First-principles data

layer of C adatoms on NiSi(010) with Ni/Si termination (lattice constants b < a < c), 1.16 nm² cell | RPBE//rev-vdW-DF2 (remark: not checked against measurements; the surface itself rearranges) | mean formation energy per adsorbate (8.7 per nm², against CH4(g) and H2(g)) 2.65 eV | mean formation energy per adsorbate (10.4 per nm², against CH4(g) and H2(g)) 2.73 eV | mean formation energy per adsorbate (11.3 per nm², against CH4(g) and H2(g)) 2.83 eV
reactant complex of the gas-phase abstraction Pt(CH3)2(cod) + CH3 → Pt(CH2)(CH3)(cod) + CH4, doublet; cod: 1,5-cyclooctadiene | PW6B95-D3(BJ)//ωB97X-D3(BJ) (remark: not checked against measurements) | enthalpy at 298 K relative to the separated reactants -28.3 kJ/mol